Computed values

CaMoO₃ (calcium molybdenum oxide) (Pnma), bands: r2scan, kelvin: 600; r2SCAN+DMFT on the frontier bands at 600 K, paramagnetic; paramagnet's gap by DMFT on the frontier bands: 0.0 eV
Ba3CoSb2O9 (P63/mmc), bands: r2scan, kelvin: 600; r2SCAN+DMFT on the frontier bands at 600 K, paramagnetic; paramagnet's gap by DMFT on the frontier bands: 2.9 eV; paramagnet's lasting local moment along one axis by DMFT on the frontier bands: 3 μB